Calculated properties

## intermetallic Pt<sub>2</sub>ZnAl<sub>2</sub> in P-3m1, No. 164
r²SCAN results
remark: metallic, and in good metals electrons carry most of the heat
B/G: 2.54
longitudinal sound velocity v<sub>L</sub>: 4.80 km/s
S-wave velocity V<sub>S</sub>: 2.44 km/s
mean acoustic wave velocity: 2.74 km/s
T<sub>D</sub>: 324 K
minimum lattice contribution to the thermal conductivity: 0.85 W m⁻¹ K⁻¹

## HfTi<sub>2</sub>Ni<sub>3</sub>PdAs<sub>4</sub> in Pm, No. 6
r²SCAN results
remark: metallic, and in good metals electrons carry most of the heat
B/G: 2.23
longitudinal sound velocity v<sub>L</sub>: 5.30 km/s
S-wave velocity V<sub>S</sub>: 2.81 km/s
mean acoustic wave velocity: 3.14 km/s
T<sub>D</sub>: 375 K
minimum lattice contribution to the thermal conductivity: 0.98 W m⁻¹ K⁻¹

## intermetallic Cu<sub>12</sub>ZnGa<sub>3</sub> in P4/mmm, No. 123
r²SCAN results
remark: metallic, and in good metals electrons carry most of the heat
B/G: 3.35
longitudinal sound velocity v<sub>L</sub>: 4.83 km/s
S-wave velocity V<sub>S</sub>: 2.23 km/s
mean acoustic wave velocity: 2.52 km/s
T<sub>D</sub>: 326 K
minimum lattice contribution to the thermal conductivity: 0.98 W m⁻¹ K⁻¹

## monoclinic Sr2PtSbO6 in C2/m, No. 12
r²SCAN results
B/G: 2.54
longitudinal sound velocity v<sub>L</sub>: 5.17 km/s
S-wave velocity V<sub>S</sub>: 2.63 km/s
mean acoustic wave velocity: 2.95 km/s
T<sub>D</sub>: 363 K
minimum lattice contribution to the thermal conductivity: 0.99 W m⁻¹ K⁻¹

## barium zinc manganese fluoride BaZnMnF<sub>7</sub> in P2<sub>1</sub>/c, No. 14
r²SCAN+U results
B/G: 2.30
longitudinal sound velocity v<sub>L</sub>: 4.49 km/s
S-wave velocity V<sub>S</sub>: 2.36 km/s
mean acoustic wave velocity: 2.64 km/s
T<sub>D</sub>: 332 K
minimum lattice contribution to the thermal conductivity: 0.91 W m⁻¹ K⁻¹

## samarium disilicate (Sm<sub>2</sub>Si<sub>2</sub>O<sub>7</sub>) in P2<sub>1</sub>/c, No. 14
r²SCAN results
B/G: 2.09
longitudinal sound velocity v<sub>L</sub>: 5.65 km/s
S-wave velocity V<sub>S</sub>: 3.06 km/s
mean acoustic wave velocity: 3.41 km/s
T<sub>D</sub>: 443 K
minimum lattice contribution to the thermal conductivity: 1.2 W m⁻¹ K⁻¹

## SnVSbO<sub>6</sub> in P-31c, No. 163
r²SCAN+U results
B/G: 2.02
longitudinal sound velocity v<sub>L</sub>: 7.32 km/s
S-wave velocity V<sub>S</sub>: 4.00 km/s
mean acoustic wave velocity: 4.46 km/s
T<sub>D</sub>: 593 K
minimum lattice contribution to the thermal conductivity: 1.7 W m⁻¹ K⁻¹

## MgTeO<sub>4</sub> in Pnc2, No. 30
r²SCAN results
B/G: 1.58
longitudinal sound velocity v<sub>L</sub>: 7.09 km/s
S-wave velocity V<sub>S</sub>: 4.16 km/s
mean acoustic wave velocity: 4.61 km/s
T<sub>D</sub>: 618 K
minimum lattice contribution to the thermal conductivity: 1.7 W m⁻¹ K⁻¹

## RhOF in Pmmn, No. 59
r²SCAN+rVV10 results
B/G: 1.59
longitudinal sound velocity v<sub>L</sub>: 4.99 km/s
S-wave velocity V<sub>S</sub>: 2.92 km/s
mean acoustic wave velocity: 3.24 km/s
T<sub>D</sub>: 429 K
minimum lattice contribution to the thermal conductivity: 1.2 W m⁻¹ K⁻¹

## sodium vanadium hydride Na<sub>6</sub>VH<sub>8</sub> in Fm-3m, No. 225
r²SCAN results
B/G: 1.35
longitudinal sound velocity v<sub>L</sub>: 5.78 km/s
S-wave velocity V<sub>S</sub>: 3.53 km/s
mean acoustic wave velocity: 3.90 km/s
T<sub>D</sub>: 487 K
minimum lattice contribution to the thermal conductivity: 1.3 W m⁻¹ K⁻¹

## silver niobium tungsten oxide AgNbWO<sub>6</sub> in P-31c, No. 163
r²SCAN results
B/G: 3.09
longitudinal sound velocity v<sub>L</sub>: 4.20 km/s
S-wave velocity V<sub>S</sub>: 2.00 km/s
mean acoustic wave velocity: 2.25 km/s
T<sub>D</sub>: 283 K
minimum lattice contribution to the thermal conductivity: 0.82 W m⁻¹ K⁻¹

## intermetallic Ta<sub>3</sub>Nb<sub>2</sub>Pt in P4/mmm, No. 123
r²SCAN results
remark: metallic, and in good metals electrons carry most of the heat
B/G: 3.84
longitudinal sound velocity v<sub>L</sub>: 4.45 km/s
S-wave velocity V<sub>S</sub>: 1.96 km/s
mean acoustic wave velocity: 2.21 km/s
T<sub>D</sub>: 253 K
minimum lattice contribution to the thermal conductivity: 0.69 W m⁻¹ K⁻¹

## disodium hydrogen phosphate (Na<sub>2</sub>HPO<sub>4</sub>) in P2<sub>1</sub>/c, No. 14
r²SCAN results
B/G: 1.81
longitudinal sound velocity v<sub>L</sub>: 5.73 km/s
S-wave velocity V<sub>S</sub>: 3.24 km/s
mean acoustic wave velocity: 3.60 km/s
T<sub>D</sub>: 478 K
minimum lattice contribution to the thermal conductivity: 1.4 W m⁻¹ K⁻¹

## γ-potassium carbonate
r²SCAN results
B/G: 2.25
longitudinal sound velocity v<sub>L</sub>: 4.42 km/s
S-wave velocity V<sub>S</sub>: 2.33 km/s
mean acoustic wave velocity: 2.61 km/s
T<sub>D</sub>: 312 K
minimum lattice contribution to the thermal conductivity: 0.81 W m⁻¹ K⁻¹

## lanthanum bismuth arsenide La<sub>4</sub>BiAs<sub>3</sub> in Pmmm, No. 47
r²SCAN+rVV10 results
remark: metallic, and in good metals electrons carry most of the heat
B/G: 1.63
longitudinal sound velocity v<sub>L</sub>: 4.26 km/s
S-wave velocity V<sub>S</sub>: 2.47 km/s
mean acoustic wave velocity: 2.74 km/s
T<sub>D</sub>: 260 K
minimum lattice contribution to the thermal conductivity: 0.52 W m⁻¹ K⁻¹

## tantalum iridium selenide TaIrSe<sub>4</sub> in Cm, No. 8
r²SCAN+rVV10 results
B/G: 2.45
longitudinal sound velocity v<sub>L</sub>: 2.85 km/s
S-wave velocity V<sub>S</sub>: 1.47 km/s
mean acoustic wave velocity: 1.64 km/s
T<sub>D</sub>: 175 K
minimum lattice contribution to the thermal conductivity: 0.41 W m⁻¹ K⁻¹